Calculated properties

| compound | space group | theory | remark | bulk modulus B [GPa] | measured |
|---|---|---|---|---|---|
| Co2Ag3Cu11 | P3m1 | MACE-MPA-0 (machine-learned potential) | - | 122 | - |
| rutile MnF2 | P42/mnm | r²SCAN | - | 97 | bulk modulus = 88.8 GPa (rutile, 300 K, adiabatic, Hill average of single-crystal constants, pulse ultrasonic) |
| MnNiP₂ | No. 164 | SevenNet-l3i5 (machine-learned potential) | - | 161 | - |
| Y₂GaInN₄ | No. 160 | MACE-MPA-0+D3(BJ) (machine-learned potential) | doubtful: the cell is unstable against strain in DFT | 163 | - |